Simulation summary

A free-standing [2-1-10] NW (diameter 0.64 nm) of rhenium [P63/mmc, No. 194] (periodic cell of 6 atoms, current parallel to the wire, at 300 K) was studied in PBEsol on rescaled r²SCAN geometries (remark: not checked against measurements), where its ballistic conductance at -0.2 eV relative to the Fermi level equals 5.14 G₀, its ballistic conductance at -0.1 eV relative to the Fermi level equals 5.05 G₀, its ballistic conductance at +0.1 eV relative to the Fermi level equals 5.77 G₀ and its ballistic conductance at +0.2 eV relative to the Fermi level equals 5.04 G₀.